antiperovskite Pr3AlC by DFT (r2SCAN) -> colour CIELAB (L*) 78, colour CIELAB (a*) -6, colour CIELAB (b*) 1, colour CIELAB (C*) 6
PdZn15 [P-6m2] by DFT (r2SCAN) -> colour CIELAB (L*) 88, colour CIELAB (a*) 0.00, colour CIELAB (b*) -3, colour CIELAB (C*) 3
Hf2CuSb3 [P-4m2] by DFT (r2SCAN) -> colour CIELAB (L*) 72, colour CIELAB (a*) 8, colour CIELAB (b*) 4, colour CIELAB (C*) 8
AgAuZn6 [R-3] by DFT (r2SCAN) -> colour CIELAB (L*) 86, colour CIELAB (a*) -2, colour CIELAB (b*) -2, colour CIELAB (C*) 3
MgAu4Bi5 [C2/m] by r2SCAN+rVV10 -> colour CIELAB (L*) 84, colour CIELAB (a*) 1, colour CIELAB (b*) 1, colour CIELAB (C*) 1
Mg2ZrZn [P4mm] by DFT (r2SCAN) -> colour CIELAB (L*) 81, colour CIELAB (a*) -1, colour CIELAB (b*) -3, colour CIELAB (C*) 3
Ti3Ru [Immm] by DFT (r2SCAN) -> colour CIELAB (L*) 80, colour CIELAB (a*) 0.00, colour CIELAB (b*) 1, colour CIELAB (C*) 1
Zn2GaTe4 [I-42m] by r2SCAN+rVV10 -> colour CIELAB (L*) 54, colour CIELAB (a*) -7, colour CIELAB (b*) -10, colour CIELAB (C*) 13
Zn3Sn [P-1] by DFT (r2SCAN) -> colour CIELAB (L*) 91, colour CIELAB (a*) 0.00, colour CIELAB (b*) -2, colour CIELAB (C*) 2
HfZrRh [I4mm] by DFT (r2SCAN) -> colour CIELAB (L*) 81, colour CIELAB (a*) -3, colour CIELAB (b*) 5, colour CIELAB (C*) 5
Yb2Au3Sn2 [R-3m] by DFT (r2SCAN) -> colour CIELAB (L*) 83, colour CIELAB (a*) -3, colour CIELAB (b*) 3, colour CIELAB (C*) 5
La2Rh4Ga3 [Cmce] by DFT (r2SCAN) -> colour CIELAB (L*) 78, colour CIELAB (a*) 0.00, colour CIELAB (b*) 1, colour CIELAB (C*) 1
Ca2Rh3Ge [R-3m] by DFT (r2SCAN) -> colour CIELAB (L*) 82, colour CIELAB (a*) -1, colour CIELAB (b*) 3, colour CIELAB (C*) 4
MnNi6Al [P4/mmm] by DFT (r2SCAN) -> colour CIELAB (L*) 84, colour CIELAB (a*) -3, colour CIELAB (b*) 5, colour CIELAB (C*) 5
Hf2Ni2Sn [Cmmm] by DFT (r2SCAN) -> colour CIELAB (L*) 73, colour CIELAB (a*) -1, colour CIELAB (b*) -3, colour CIELAB (C*) 3
LuZnSn2 [P4/nmm] by DFT (r2SCAN) -> colour CIELAB (L*) 81, colour CIELAB (a*) -2, colour CIELAB (b*) -3, colour CIELAB (C*) 3
AcRuOsSi2 [I-4m2] by DFT (r2SCAN) -> colour CIELAB (L*) 71, colour CIELAB (a*) -3, colour CIELAB (b*) 3, colour CIELAB (C*) 4
Y8Ru3Pt2 [Cmmm] by DFT (r2SCAN) -> colour CIELAB (L*) 77, colour CIELAB (a*) -2, colour CIELAB (b*) 2, colour CIELAB (C*) 3
Hf2Zn3Al [P63/mmc] by DFT (r2SCAN) -> colour CIELAB (L*) 77, colour CIELAB (a*) -1, colour CIELAB (b*) 4, colour CIELAB (C*) 4
Mg3Ag2Zn [P4/mmm] by DFT (r2SCAN) -> colour CIELAB (L*) 94, colour CIELAB (a*) 0.00, colour CIELAB (b*) 0.00, colour CIELAB (C*) 1
TaCoGa2 [P4/mmm] by DFT (r2SCAN) -> colour CIELAB (L*) 77, colour CIELAB (a*) 1, colour CIELAB (b*) 4, colour CIELAB (C*) 4
HfFeCoSn [F-43m] by DFT (r2SCAN) -> colour CIELAB (L*) 71, colour CIELAB (a*) 2, colour CIELAB (b*) -3, colour CIELAB (C*) 3
MgVRu2 [P4/mmm] by DFT (r2SCAN) -> colour CIELAB (L*) 81, colour CIELAB (a*) 1, colour CIELAB (b*) -2, colour CIELAB (C*) 2
Y3Ru2Ge [P4/mmm] by DFT (r2SCAN) -> colour CIELAB (L*) 77, colour CIELAB (a*) 2, colour CIELAB (b*) 8, colour CIELAB (C*) 9
Ba2NiZn4 [I4/mmm] by DFT (r2SCAN) -> colour CIELAB (L*) 70, colour CIELAB (a*) 3, colour CIELAB (b*) -7, colour CIELAB (C*) 8
MgZnAl3 [P21/m] by DFT (r2SCAN) -> colour CIELAB (L*) 94, colour CIELAB (a*) 0.00, colour CIELAB (b*) 0.00, colour CIELAB (C*) 0.00
LaMgSn6 [P4/mmm] by DFT (r2SCAN) -> colour CIELAB (L*) 88, colour CIELAB (a*) 0.00, colour CIELAB (b*) 2, colour CIELAB (C*) 2
Rh3IrPt4 [C2/m] by DFT (r2SCAN) -> colour CIELAB (L*) 92, colour CIELAB (a*) 0.00, colour CIELAB (b*) 3, colour CIELAB (C*) 3
Ti5NiZn4 [P4/mmm] by DFT (r2SCAN) -> colour CIELAB (L*) 76, colour CIELAB (a*) 1, colour CIELAB (b*) -2, colour CIELAB (C*) 2
Y2Sc2C3 [C2/m] by DFT (r2SCAN) -> colour CIELAB (L*) 67, colour CIELAB (a*) 0.00, colour CIELAB (b*) 2, colour CIELAB (C*) 2
Ba2CaPdO6 [Fm-3m] by DFT (r2SCAN) -> colour CIELAB (L*) 40, colour CIELAB (a*) -10, colour CIELAB (b*) -10, colour CIELAB (C*) 14
VNi5In [P4/mmm] by DFT (r2SCAN) -> colour CIELAB (L*) 87, colour CIELAB (a*) -1, colour CIELAB (b*) 2, colour CIELAB (C*) 3